First-principles data

WC run on A15 trichromium silicide (remark: doubtful: it includes the strain energy of another functional's geometry) finished: ΔH_f = -0.4 eV per atom [measured: formation enthalpy = -30 kcal/mol (298 K)]
DFT (PBE) run on rhombohedral Pd3Au3Sn2 [R3m] finished: ΔH_f = -0.2 eV per atom
DFT (PBEsol) run on Ga3P2As [P3m1] (remark: doubtful: it includes the strain energy of another functional's geometry) finished: ΔH_f = -0.4 eV per atom
r2SCAN meta-GGA run on rhombohedral Cu3Ag3Sn2 [R3m] (remark: doubtful: it includes the strain energy of another functional's geometry) finished: ΔH_f = 0.1 eV per atom